When the (110) face of V2CoPd in P4/mmm, #123 (slab thickness = 3.7 Å) is calculated with HSE06, the work function is 4.42 eV.
We ran PET-OMAD-S (machine-learned potential) on Hf_Pd (next to 9 Pd and 5 Ti) in Ti3Pd5 in P4/mmm, #123 (substituted fraction x = 1/20) and found that its substitution energy is 1.25 eV.
When Zr4Ti2NbBi in Amm2, #38 is calculated with vdW-DF2, the volume is 22.8 Å³ per atom.
In the lab, undoped GeSe2 (amorphous) shows an optical gap of 2.2 eV (optical absorption). When S_Se in GeSe2 in I-42d, #122 (substituted fraction x = 1/32) is calculated with LDA, the theoretical widest gap near the Fermi level is 1.715 eV and the theoretical gap between filled and empty levels is 1.715 eV.
We ran MACE-MPA-0 (machine-learned potential) on RuIr2Co in I4/mmm, #139 and found that its elastic constant C44 is 226.8 GPa, its Poisson's ratio (Hill average) is 0.253, its longitudinal speed of sound in a polycrystal is 5.939 km/s, its transverse speed of sound in a polycrystal is 3.415 km/s and its elastic Debye temperature is 473.9 K.
When Hf2TaTe6 in C2/m is calculated with r2SCAN+D3(BJ), the lattice constant a is 17.82 Å, the lattice constant b is 3.856 Å, the lattice constant c is 8.287 Å, the density is 8.026 g/cm³, the mean distance to the nearest neighbour is 2.835 Å and the β of the conventional cell is 108.7 °.
When BaPtGa in P213, #198 is calculated with BEEF-vdW, the density of states within about 0.4 eV of the Fermi level is 0.615 states/eV per atom.
We ran vdW-DF3-opt2 on RbKNa2Se2 in P4mm and found that its volume is 29.5 Å³ per atom.